{"compound": "WTeSe3Br", "space_group": "P-1", "method": "r²SCAN+rVV10", "mean Bader charge on tungsten atoms [e]": 1.20, "mean Bader charge on tellurium atoms [e]": 0.26, "mean Bader charge on selenium atoms [e]": -0.31, "mean Bader charge on bromine atoms [e]": -0.51}
{"compound": "C6H11NO2", "space_group": "P-1", "method": "r²SCAN+rVV10", "mean Bader charge on carbon atoms [e]": 0.34, "mean Bader charge on hydrogen atoms [e]": 0.16, "mean Bader charge on oxygen atoms [e]": -1.28, "mean Bader charge on nitrogen atoms [e]": -1.19}
{"compound": "Y2Au3Zn", "space_group": "Fmmm", "method": "r2SCAN", "mean Bader charge on yttrium atoms [e]": 1.79, "mean Bader charge on gold atoms [e]": -1.17, "mean Bader charge on zinc atoms [e]": -0.05}
{"compound": "Sr3Mg4Ga4", "space_group": "Immm", "method": "r2SCAN", "mean Bader charge on strontium atoms [e]": 1.32, "mean Bader charge on magnesium atoms [e]": 1.19, "mean Bader charge on gallium atoms [e]": -2.18}
{"compound": "Ba3Pt2Sn4", "space_group": "C2/m", "method": "r2SCAN", "mean Bader charge on barium atoms [e]": 1.32, "mean Bader charge on platinum atoms [e]": -1.32, "mean Bader charge on tin atoms [e]": -0.33}
{"compound": "Ca8CuSn2", "space_group": "C2/m", "method": "r2SCAN", "mean Bader charge on calcium atoms [e]": 1.15, "mean Bader charge on copper atoms [e]": -3.61, "mean Bader charge on tin atoms [e]": -2.81}
{"compound": "Sr3B2Se6", "space_group": "C2/c", "method": "r²SCAN+rVV10", "mean Bader charge on strontium atoms [e]": 1.52, "mean Bader charge on boron atoms [e]": 0.87, "mean Bader charge on selenium atoms [e]": -1.05}
{"compound": "CdAlRhO4", "space_group": "P4122", "method": "r2SCAN", "mean Bader charge on cadmium atoms [e]": 1.29, "mean Bader charge on aluminum atoms [e]": 2.58, "mean Bader charge on rhodium atoms [e]": 1.31, "mean Bader charge on oxygen atoms [e]": -1.29}
{"compound": "Cs7Mg6F19", "space_group": "C2/m", "method": "r2SCAN", "mean Bader charge on cesium atoms [e]": 0.92, "mean Bader charge on magnesium atoms [e]": 1.79, "mean Bader charge on fluorine atoms [e]": -0.90}
{"compound": "MnFe4IrSi2", "space_group": "P-4m2", "method": "r2SCAN", "mean Bader charge on manganese atoms [e]": 0.23, "mean Bader charge on iron atoms [e]": 0.21, "mean Bader charge on iridium atoms [e]": -1.46, "mean Bader charge on silicon atoms [e]": 0.19}
{"compound": "C12H14AgF6N6Sb", "space_group": "C2/c", "method": "r²SCAN+rVV10", "mean Bader charge on silver atoms [e]": 0.61, "mean Bader charge on antimony atoms [e]": 3.39, "mean Bader charge on carbon atoms [e]": 0.57, "mean Bader charge on nitrogen atoms [e]": -1.27, "mean Bader charge on hydrogen atoms [e]": 0.08, "mean Bader charge on fluorine atoms [e]": -0.73}
{"compound": "Ti3Sn", "space_group": "Pmmn", "method": "r2SCAN", "mean Bader charge on titanium atoms [e]": 0.56, "mean Bader charge on tin atoms [e]": -1.68}
{"compound": "YZrAu", "space_group": "P21/m", "method": "r2SCAN", "mean Bader charge on yttrium atoms [e]": 1.67, "mean Bader charge on zirconium atoms [e]": 0.56, "mean Bader charge on gold atoms [e]": -2.23}
{"compound": "LiMn3Al2O6(OH)6", "space_group": "C2/m", "method": "r²SCAN+U+rVV10", "mean Bader charge on lithium atoms [e]": 0.90, "mean Bader charge on manganese atoms [e]": 1.94, "mean Bader charge on aluminum atoms [e]": 2.60, "mean Bader charge on oxygen atoms [e]": -1.31, "mean Bader charge on hydrogen atoms [e]": 0.63}
{"compound": "CoNi3P2", "space_group": "Ibam", "method": "r2SCAN", "mean Bader charge on cobalt atoms [e]": 0.12, "mean Bader charge on nickel atoms [e]": 0.23, "mean Bader charge on phosphorus atoms [e]": -0.41}
{"compound": "CoSn(PO4)2", "space_group": "P21/m", "method": "r²SCAN+U", "mean Bader charge on cobalt atoms [e]": 1.51, "mean Bader charge on tin atoms [e]": 2.69, "mean Bader charge on phosphorus atoms [e]": 3.87, "mean Bader charge on oxygen atoms [e]": -1.49}